Calculated properties

Compound	Functional	Remark	Result
melt-quenched amorphous As₀.₄Se₀.₂₉Sb₀.₁₈S₀.₁₃	DFT-r2SCAN	a learned potential made the glass	static relative permittivity 21.5
amorphous Hf54Al46 oxynitride with 11% N	r2SCAN with HSE06's shift	a learned potential made the glass	computed Tauc optical gap 4.53 eV; index of refraction (n) for 633 nm light 1.996
melt-quenched amorphous Ga₀.₄₅Sn₀.₂₉Zn₀.₂₆O₁.₅₂	r2SCAN+rVV10	a learned potential made the glass	density 5.864 g/cm^3; Young's modulus of elasticity 111 GPa; average cation CN 4.96; average distance between bonded atoms 1.982 Å; per-atom formation energy -1.82 eV/atom
amorphous Ge36As16Te31Se17	DFT-r2SCAN	a learned potential made the glass	static relative permittivity 19.1